Simulation summary

Calculations on ZrHfN₂ (No. 187) (+0.5% uniaxial deformation along [1-100]) with PET-OMAD-S (machine-learned potential) yield a strain energy per atom of 0.349 meV atom⁻¹ and an applied uniaxial stress (σ > 0 for tension) of 1.896 GPa. Calculations on TiGeO4 (Cmmm) (+1% biaxial strain in the (010) plane) with rigid-ion Morse (force field) yield a strain energy per atom of 3.656 meV atom⁻¹ and a mean biaxial stress (tension positive) of 5.792 GPa. With PBEsol, we obtain for ZnCd₂MgS₄ (No. 156) (-3.6% [11-20] uniaxial strain, lateral dimensions fixed) a strain energy per atom of 9.204 meV atom⁻¹ and an applied uniaxial stress (σ > 0 for tension) of -3.405 GPa. With GFN1-xTB (tight binding), we obtain for CoNiSi4 (R-3m) (+2% biaxial strain in the (10-10) plane) a strain energy per atom of 4.836 meV atom⁻¹ and a mean biaxial stress (tension positive) of 2.605 GPa. With EAM (force field), we obtain for AgW₄Ta₃ (No. 6) (-0.5% uniaxial deformation along [010]) a strain energy per atom of 0.352 meV atom⁻¹ and an applied uniaxial stress (σ > 0 for tension) of -1.351 GPa. With PBEsol, we obtain for TaNbO5 (Pm) (-2.25% uniaxial strain along [100]) a strain energy per atom of 5.222 meV atom⁻¹ and an applied uniaxial stress (σ > 0 for tension) of -5.285 GPa. Calculations on Zn₂MgS₂Se (No. 156) ((0001) in-plane biaxial strain of +1.5%) with LAK yield a strain energy per atom of 3.952 meV atom⁻¹ and a mean biaxial stress (tension positive) of 1.941 GPa. With SevenNet-0 (machine-learned potential), we obtain for tetragonal Ru₂Ge₃ ((001) in-plane biaxial strain of +1.5%) a strain energy per atom of 3.634 meV atom⁻¹ and a mean biaxial stress (tension positive) of 2.442 GPa. With Stillinger-Weber (force field), we obtain for Cd₄SSe₂Te (No. 8) (-3% uniaxial deformation along [010]) a strain energy per atom of 5.841 meV atom⁻¹ and an applied uniaxial stress (σ > 0 for tension) of -2.230 GPa. With LDA, we obtain for InAlSc₈N₁₀ (No. 10) ((001) in-plane biaxial strain of +1.5%) (remark: doubtful) a strain energy per atom of 7.374 meV atom⁻¹. Calculations on CdHg2Te3 (Imm2) (+2.4% biaxial strain in the (001) plane, other dimensions held) with MACE-MPA-0 (machine-learned potential) yield a strain energy per atom of 10.16 meV atom⁻¹ and a mean biaxial stress (tension positive) of 1.792 GPa. With PBE, we obtain for TlBPAs (No. 160) ((11-20) in-plane biaxial strain of -3%) (remark: doubtful: it includes the strain energy of another functional's geometry) a strain energy per atom of 30.48 meV atom⁻¹. Calculations on Mo₂WNbS₈ (No. 8) (-1.2% uniaxial deformation along [010]) with PBE+D3(BJ) yield a strain energy per atom of 1.846 meV atom⁻¹ and an applied uniaxial stress (σ > 0 for tension) of -2.576 GPa. With LDA, we obtain for AlGa₃N₄ (No. 215) (+3% biaxial strain in (110), no Poisson relaxation) a strain energy per atom of 28.42 meV atom⁻¹ and a mean biaxial stress (tension positive) of 13.29 GPa. Calculations on ZrNbPb₂O₆ (No. 123) ((001) in-plane biaxial strain of -3%) with PET-MAD-S 1.6 (machine-learned potential) yield a strain energy per atom of 31.61 meV atom⁻¹ and a mean biaxial stress (tension positive) of -13.02 GPa. With PBEsol, we obtain for AlGaP₂ (No. 115) (+1.5% uniaxial deformation along [100]) a strain energy per atom of 1.691 meV atom⁻¹ and an applied uniaxial stress (σ > 0 for tension) of 1.863 GPa. Calculations on Ti₃Ba₄O₁₀ (No. 64) (-1.5% uniaxial deformation along [010]) with PBEsol yield a strain energy per atom of 2.194 meV atom⁻¹ and an applied uniaxial stress (σ > 0 for tension) of -3.385 GPa. With PBE+D3(BJ), we obtain for BiSb3Te6 (R3m) (+1% uniaxial strain along [1-100]) a strain energy per atom of 0.490 meV atom⁻¹ and an applied uniaxial stress (σ > 0 for tension) of 0.491 GPa. Calculations on Mg2CdPAs (P3m1) (+1.2% biaxial strain in the (0001) plane) with SevenNet-l3i5 (machine-learned potential) yield a strain energy per atom of 2.010 meV atom⁻¹ and a mean biaxial stress (tension positive) of 1.232 GPa. With PET-OMat-S (machine-learned potential), we obtain for FeBiO₃ (No. 161) ((0001) in-plane biaxial strain of -1.5%) (remark: not the ground state) a strain energy per atom of 5.331 meV atom⁻¹ and a mean biaxial stress (tension positive) of -4.472 GPa. With PBEsol, we obtain for B6P (R-3m) (-1% biaxial strain in the (10-10) plane) a strain energy per atom of 2.665 meV atom⁻¹ and a mean biaxial stress (tension positive) of -4.964 GPa. With r²SCAN, we obtain for V₄TiSi₃ (No. 140) ((001) in-plane biaxial strain of -3%) a strain energy per atom of 34.28 meV atom⁻¹ and a mean biaxial stress (tension positive) of -13.71 GPa. With PET-OMat-S (machine-learned potential), we obtain for Ta₅N₆ (No. 193) (-0.8% uniaxial deformation along [11-20]) a strain energy per atom of 0.982 meV atom⁻¹ and an applied uniaxial stress (σ > 0 for tension) of -3.445 GPa. With Stillinger-Weber (force field), we obtain for zinc-blende CdS (F-43m) (-3% biaxial strain in the (001) plane, other dimensions held) a strain energy per atom of 21.37 meV atom⁻¹ and a mean biaxial stress (tension positive) of -4.860 GPa.